DFT results

## hexagonal Ir1 La3 Ni2 Zn3 (P-62m, no. 189), (10-10) facet, 18.5 Å slab
vdW-DF3-opt2 results
theoretical band gap: 0.00 eV

## monoclinic Ba2 Li3 N4 Ta1 (C2/c, no. 15), (0 0 1) facet, 14.4 Å slab
DFT-PBEsol results
electron affinity (EA): 1.36 eV

## hexagonal Mo1 S1 Te1 (P-6m2, no. 187), neutral missing S atom (VS), 54-site supercell, all Δμ = 0 relative to the elemental phases
rVV10 results
defect formation energy: 3.48 eV

## rhombohedral Ag1 Au4 Ga2 La1 (R-3m, no. 166), Cd atom occupying an Ag lattice site (CdAg), 1 out of 4
DFT-PBEsol results
mean density of states in a window of roughly ±0.4 eV centred on EF: 0.361 states/eV per atom

## TaNb2As (I-4)
DFT (r2SCAN) results
mean density of states in a window of roughly ±0.4 eV centred on EF: 0.613 states/eV per atom

## wurtzite manganese telluride (P63mc, no. 186), (11-20) facet, 4.4 Å slab
hybrid DFT (HSE06) results
remark: not the ground state
magnetic moment: 2.50 μB/atom

## tetragonal Ga1 Ir6 Mo1 (P4/mmm, no. 123)
DFT-PBEsol results
mean density of states in a window of roughly ±0.4 eV centred on EF: 0.628 states/eV per atom
G_VRH: 176.2 GPa
E_VRH: 449.6 GPa
stiffness matrix element C11: 610.1 GPa
stiffness matrix element C12: 146.1 GPa
stiffness matrix element C13: 240.7 GPa

## Zr3Mn2Au (P4/mmm), neutral Mn-on-Zr antisite (13-fold site), 24-atom cell, from the pure elements
hybrid DFT (HSE06) results
remark: doubtful: it includes the strain energy of another functional's geometry
defect formation energy: -5.43 eV

## cubic Ca3 Ir4 Sn4 (I-43m, no. 217), (1 0 0) facet, 8.0 Å slab
optB88-vdW results
E_vac − EF: 4.38 eV

## monoclinic Au1 Ba1 S3 Sc1 (P21/m, no. 11), (0 1 0) facet, 3.9 Å slab
DFT (r2SCAN) results
ionization potential: 5.45 eV

## monoclinic As3 Be2 Ge2 P1 (C2, no. 5), Pb atom occupying a Ge lattice site (PbGe), 1 out of 8
r2SCAN+rVV10 results
substitution energy: 1.01 eV

## monoclinic In5 Pd6 Zn1 (C2/m, no. 12), Co atom occupying a Pd lattice site (CoPd) (next to 7 In, 6 Pd and 1 Zn), 1 out of 12
DFT-PBEsol results
remark: doubtful
total spin magnetic moment of the cell: 1.081 μ_B

## MgZn7S7Se (P3m1), N substituting for S (site 6 of 7), 1 in 21
DFT (r2SCAN) results
substitution energy: 3.72 eV

## rhombohedral Cl2 F2 La2 Se1 (R-3m, no. 166)
rVV10 results
conduction-band effective mass: 0.88 m0

## monoclinic Al3 In1 N4 (Pm, no. 6), C atom occupying a N lattice site (CN) (site 4 of 4), x_C = 6.25%
DFT (r2SCAN) results
total spin magnetic moment of the cell: 0.999 μ_B
largest atomic spin magnetic moment: 0.314 μ_B

## monoclinic Au3 Pt1 (C2/m, no. 12), neutral missing Au atom (VAu) (site 2 of 3), Pt-rich limit, 32-atom supercell
PET-OMat-S (machine-learned potential) results
defect formation energy: 0.81 eV

## monoclinic Al1 Ga1 In2 O6 (Cm, no. 8)
HSE06+D3(BJ) results
theoretical band gap: 3.63 eV

## monoclinic Se5 Te1 (C2, no. 5)
DFT-PBEsol results
remark: without LO-TO splitting
highest optical phonon frequency at Γ: 205 cm⁻¹

## chalcopyrite zinc tin arsenide, Se atom occupying an As lattice site (SeAs), 1 out of 16
hybrid DFT (HSE06) results
theoretical largest gap near EF: 0.540 eV
theoretical HOMO-LUMO gap: 0.000 eV
expt.: undoped ZnSnAs2 (I-42d): band gap 0.7 eV

## orthorhombic Au3 In1 Mg2 Y3 (Amm2, no. 38)
DFT-PBEsol results
remark: without LO-TO splitting
highest optical phonon frequency at Γ: 267 cm⁻¹

## tetragonal Co2 Fe9 Pt1 (P4/mmm, no. 123), Ni atom occupying a Co lattice site (NiCo), 1 out of 4
hybrid DFT (HSE06) results
mean density of states in a window of roughly ±0.4 eV centred on EF: 0.300 states/eV per atom
spin polarization near EF: -32.13 %
total spin magnetic moment of the cell: 59.99 μ_B
largest atomic spin magnetic moment: 3.214 μ_B

## monoclinic O4 W1 Y1 (C2/c, no. 15), neutral H at an interstitial site (H_i), 24-atom simulation cell
DFT (r2SCAN) results
maximum atomic displacement in the host lattice: 0.464 angstrom

## monoclinic Ba2 Mg3 Si4 (C2/m, no. 12), Al atom occupying a Mg lattice site (AlMg) (site 2 of 3), x_Al = 8.33%
MS0 results
mean density of states in a window of roughly ±0.4 eV centred on EF: 0.256 states/eV per atom

## orthorhombic Au4 In1 Sb2 Sn1 (Fmmm, no. 69)
DFT (r2SCAN) results
mean density of states in a window of roughly ±0.4 eV centred on EF: 0.413 states/eV per atom